Simulation summary

crystal, symmetry, functional, remark, result, measured
Sn₂Ca₄S₃O₅, Pm, GAM, doubtful: it includes the strain energy of another functional's geometry, ΔH_mix relative to Ca₂SnO₄ (Pbam) and Ca₂SnS₄ (Pbam) 99.69 meV atom⁻¹, -
AlCu₃Pt₄, C2/m, PET-OMat-S (machine-learned potential), -, VRH shear modulus G 61.93 GPa; E_VRH 167.5 GPa; elastic stiffness constant C11 266.9 GPa; elastic stiffness constant C12 139.8 GPa; elastic stiffness constant C13 172.2 GPa; elastic stiffness constant C33 207.8 GPa, -
MgCaP, I4/mmm, LDA, -, formation energy -0.94 eV per atom, -
pentaniobium trisilicide, I4/mcm, r²SCAN, -, unit cell dimension a 6.585 Å; unit-cell parameter c 11.89 Å, "a = 10.08, c = 5.077 Å (β (T1))"